| Crystal | System | Method | Integrated spin magnetization in the atom's Voronoi volume [electrons] |
|---|---|---|---|
| diamond cubic Si | Cr–C defect pair (Cr_i–C_Si), charge 0, spin 2, about Cs symmetry, nucleus: Si with 4 Si at 2.35 to 2.38 Å, 5.02 Å from the atom with the most spin, mean of 2 alike | r2SCAN on HSE06 geometries | 0.015 |
| 4H-SiC | O substitutional on C (O_C), 4H polytype, charge +1, spin 1/2, on the hexagonal site of C, about Cs symmetry, nucleus: Si with 3 C at 1.85 Å, with the most spin | PBEsol on HSE06 geometries | 0.353 |